Simulation summary

formula  space group  system  method  remark  result
wurtzite-type ZnO with strontium substituted on 25% of the cation sites  -  0 GPa, Zn$_{36}$Sr$_{12}$O$_{48}$ quasirandom supercell, single configuration, one polar domain  DFT (LDA)  not checked against measurements  elastic constant C$_{11}$ 141 GPa; elastic constant C$_{12}$ 91 GPa; elastic constant C$_{13}$ 88 GPa; elastic constant C$_{33}$ 150 GPa; elastic constant C$_{44}$ 26 GPa
4H-carborundum  P6$_{3}$mc  Cu substituting for Si, 4H polytype, charge -1, spin 1, on the hexagonal site of Si, about C3v symmetry, nucleus: Si with 4 C at 1.84 to 1.90 Å, 3.14 Å from the atom with the most spin, mean of 3 alike  PBEsol on HSE06 geometries  not fully relaxed  Voronoi atomic spin population ρ 0.005 electrons
Cu(111) surface carrying 4.6 adsorbed sulfur atoms per nm², with no termination before adsorption  -  reaction H2S(g) → S(surface) + H2(g), in-plane supercell area: 0.66 nm2  rev-vdW-DF2//r2SCAN+rVV10  r2SCAN+rVV10 missed its lab check  average reaction energy from zero to this coverage -1.21 eV
reaction in which aqueous H$_{2}$O$_{2}$ oxidizes the silicon–silicon bond of the SiH(GeH$_{3}$)(SiH$_{3}$)-SiH$_{3}$ cluster model for SiGe  -  3 additional explicit water molecules, 1 M etchant, stepwise oxidation  ωB97M-V/C-PCM//B3LYP-D4  this method missed its lab check  activation free energy at 25 °C (largest rise from the reactants or any earlier minimum) 144.7 kJ/mol; base-10 logarithm of the per-bond Eyring rate in s⁻¹ at 25 °C and an etchant concentration of 1 mol L⁻¹ -12.6